## Ag3 Au3 In2(11-20) surface [P3m1, no. 156], 4.4 Å film
PET-OMat-S (machine-learned potential) results
specific surface energy: 0.61 J/m2

## Hf2 Sb3 Zr3 [P6<sub>3</sub>/mcm, no. 193], neutral H in an interstitial position, 32-atom cell
OFR2 results
N(E) within ~0.4 eV of E<sub>F</sub>: 0.744 states/eV per atom

## Mg5Pt3 [P-1], neutral Mg vacancy (site 2 of 3), 32-atom cell
PBEsol results
mean outward NN displacement Δr around the defect: -0.003 Å
maximum change in position of a host atom: 0.521 Å

## NaBeP [P-6m2]
r2SCAN results
unit cell dimension a: 3.664 Å
unit cell dimension c: 4.456 Å

## As2 In6 N1 P2 Sb1 [Cm, no. 8]
HSE06 results
remark: doubtful: it includes the strain energy of another functional's geometry
formation energy from the elements: -0.12 eV per atom

## CoPt3, (111) film, about 11 Å thick, with Fe for the outermost Co
PBEsol results
work function φ: 5.50 eV

## Cd1 Pb2 Se4 Sn1 [R3m, no. 160]
PBEsol results
mean atomic volume: 26.3 Å³ per atom

## Ba2 O4 V1 [I4/mmm, no. 139]
HSE06 results
calculated E<sub>gap</sub>: 2.15 eV

## HfTi5N4O6 [Cm], Si substituting for N (site 1 of 4), 1 in 12
SevenNet-0 (machine-learned potential) results
ΔE<sub>sub</sub>: 5.24 eV

## Mo1 S8 Ta1 W2 [Cm, no. 8]
vdW-DF results
N(E) within ~0.4 eV of E<sub>F</sub>: 0.261 states/eV per atom

## Pb3SnS4 [P21/m]
HSEsol results
calculated E<sub>gap</sub>: 1.13 eV

## As2O3 [C2], Sn substituting for As, 1 in 12
SevenNet-l3i5 (machine-learned potential) results
remark: doubtful: it includes the strain energy of another functional's geometry
ΔE<sub>sub</sub>: 0.35 eV

## Sn2SiSe3S [Cm]
WC results
remark: doubtful: it includes the strain energy of another functional's geometry
formation energy from the elements: -0.38 eV per atom

## PdTl2F6 [P-3m1]
HISS results
CBM effective mass: 2.29 mₑ

## AuCu2 [I41/amd], (001) surface, 23.0 Å film
MACE-MPA-0 (machine-learned potential) results
specific surface energy: 0.88 J/m2

## Hf1 N4 Ti1 Zr2 [C2/m, no. 12], neutral Ti vacancy, 32-atom cell, from the pure elements
r2SCAN results
formation energy E<sub>f</sub>: 2.33 eV